Crystal; Space group; Case; experiment; Theory; Remark; Result
CsLa2CuSe4; #63; -; -; LDA; -; "calculated widest gap near the Fermi level 0.807 eV; calculated gap between filled and empty levels 0.807 eV"
Ba2ZrPdO6; #225; neutral Zr vacancy, 40-atom cell; -; r²SCAN; -; "net spin moment of the cell 4 μB; largest spin moment on one atom 0.438 μB"
La2AgCu; #31; -; -; r²SCAN; -; volume 26.8 Å³ per atom
ZrTi5C6; #12; B substitutional on C (site 1 of 2), 1 in 18; -; WC; doubtful: it includes the strain energy of another functional's geometry; substitution energy 1.05 eV
TiAl2Cl8; #15; neutral Ti vacancy, 44-atom cell, from the pure elements; -; r²SCAN+D3(BJ); -; formation energy 2.21 eV
MoRu4Al3; #139; -; -; r²SCAN+rVV10; -; density of states within about 0.4 eV of the Fermi level 0.435 states/eV per atom
HfNbTi3C5; I4mm; (110) surface, 6.6 Å film; -; r²SCAN+D3(BJ)-ATM+SOC; doubtful: it includes the strain energy of another functional's geometry; surface energy 1.92 J/m²
ordered GaTe0.5Se0.5; -; neutral Te vacancy in a sheet, 32-atom cell; -; HISS; doubtful; electron affinity 4.11 eV
Ti3VO8; #71; (010) surface plane, 9.7 Å film; -; r²SCAN; -; ionization potential 6.32 eV
ZrTa2Fe3; #123; -; -; GGA-PBEsol; -; "density of states within about 0.2 eV of the Fermi level 0.776 states/eV per atom; spin polarisation near the Fermi level 61.50 %; largest spin moment on one atom 0.890 μB"
Pb2SeTe; R3m; (11-20) surface, 4.3 Å film; -; GGA-PBEsol; -; surface energy 0.28 J/m²
Au4Cu; I4/mmm; (101) surface, 8.5 Å film; -; SOGGA; -; density of states within about 0.2 eV of the Fermi level 0.321 states/eV per atom
PtNiCu2Al6; #156; In substitutional on Al (site 6 of 6), 1 in 24; -; OFR2; -; density of states within about 0.4 eV of the Fermi level 0.199 states/eV per atom
Zr3IrN; #63; neutral B in an interstitial position, 30-atom cell; -; r²SCAN; -; density of states within about 0.4 eV of the Fermi level 0.548 states/eV per atom
cubic ZnTe; -; W substitutional on Zn, 1 in 16; -; r²SCAN; -; "lattice constant a 6.120 Å; mean distance from the doped site to its 4 nearest neighbours 2.636 Å; change in volume per atom 0.301 %"
naquite (FeSi); -; Zn substitutional on Si, 1 in 16; -; PBEsol+SOC; doubtful: the moment doesn't fit the electron count, so bands are partly filled on this k-mesh; "net spin moment of the cell 14.39 μB; largest spin moment on one atom 1.243 μB; largest orbital moment on one atom, in size 0.045 μB"
W4Mo2C3; #8; (010) surface plane, 9.0 Å film; -; GGA-PBEsol; -; surface energy 3.52 J/m²
YTi2Ir2; I4/mmm; -; -; HSE; doubtful: it includes the strain energy of another functional's geometry; formation energy -0.94 eV per atom
InSe; #12; -; InSe (phase not stated): density 5.55 g/cm³; r²SCAN+D3(BJ); -; "lattice constant a 6.979 Å; lattice constant b 4.031 Å; lattice constant c 8.762 Å; density 5.416 g/cm³; mean distance to the nearest neighbour 2.646 Å; mean distance from Se to its 3 nearest neighbours 2.646 Å"
Ta4GaAlC2; P-6m2; (11-20) surface, 7.7 Å film; -; PET-OMAD-S (machine-learned potential); -; surface energy 2.87 J/m²
BaCoNiP2; -; (100)-oriented film, about 8 Å thick; -; GGA-PBEsol; -; "lattice constant a 3.790 Å; lattice constant b 12.12 Å; mean distance to the nearest neighbour 2.363 Å; height between the outermost atoms 6.011 Å"
Co3RuNi4Si4; #6; -; -; MACE-MPA-0 (machine-learned potential); -; volume 11.2 Å³ per atom
HfFePtAl; F-43m; neutral Hf-on-Al antisite, 32-atom cell, from the pure elements; -; r²SCAN; -; formation energy 0.62 eV
BaSr2Sc2O6; I4/mmm; -; -; GGA-PBEsol; without LO-TO splitting; highest zone-center phonon frequency 689 cm⁻¹
Sr2MgAu; #123; (110) surface plane, 16.1 Å film; -; r²SCAN; -; calculated band gap 0.00 eV
La2Zn2In; #127; (100) surface plane, 14.4 Å film; -; AM05; doubtful: it includes the strain energy of another functional's geometry; surface energy 1.18 J/m²
PbClBr; #62; (110) surface plane, 3.9 Å film; -; rev-vdW-DF2; -; calculated smallest direct gap 3.279 eV
ordered Ta1.5Nb0.5Se1.5S1.5; #6; -; -; LDA; doubtful: it includes the strain energy of another functional's geometry; formation energy -1.02 eV per atom
AgCu9; #123; -; -; MEAM (force field); -; "elastic constant C44 90.53 GPa; Poisson's ratio (Hill average) 0.332; longitudinal speed of sound in a polycrystal 4.816 km/s; transverse speed of sound in a polycrystal 2.414 km/s; elastic Debye temperature 349.0 K"
ZrNiSi; Imm2; (100) surface, 5.9 Å film; -; GGA-PBEsol; -; density of states within about 0.2 eV of the Fermi level 0.799 states/eV per atom
Sr3Fe3Si2SbO14; P321; Ni substituting for Fe, 1 in 6; -; r²SCAN; not the ground state; "net spin moment of the cell 28 μB; largest spin moment on one atom 3.902 μB"
SrPdSi; #198; Ag substitutional on Pd, 1 in 16; -; r²SCAN; -; density of states within about 0.4 eV of the Fermi level 0.299 states/eV per atom